r2SCAN meta-GGA run on ordered In₀.₂Ga₀.₂Al₀.₆P (No. 160) finished: calculated smallest direct gap = 1.743 eV
MGGAC run on Ra₂PdO₃ (radium palladium oxide) (No. 71) finished: calculated smallest direct gap = 1.086 eV
HSE06 hybrid DFT run on S2 Se1 Zn3(110) surface (No. 36), 3.8 Å film finished: calculated smallest direct gap = 4.092 eV
HSE12s run on Ba₂TaN₃ (barium tantalum nitride) (No. 15), (001) slab, 19.7 Å film finished: calculated smallest direct gap = 2.852 eV
SG4 run on Cs₂LiSb (cesium lithium antimonide) (No. 63), (010) slab, 17.5 Å film finished: calculated smallest direct gap = 0.508 eV
HSE06 hybrid DFT run on La1 O6 Sb1 Zr1(11-20) surface (No. 149), 5.4 Å film finished: calculated smallest direct gap = 4.342 eV
DFT-LDA run on Ag3AsS4 (Pmn21), (100) surface, 11.6 Å film finished: calculated smallest direct gap = 1.075 eV
HSE06 hybrid DFT run on ordered Ga₀.₅Al₀.₅As₀.₅Sb₀.₅(010) surface (No. 25), 14.6 Å film finished: calculated smallest direct gap = 1.449 eV